Ac2ZnPb in Fm-3m, La_Ac, 1 in 16
functional: PBEsol
substitution energy: -0.12 eV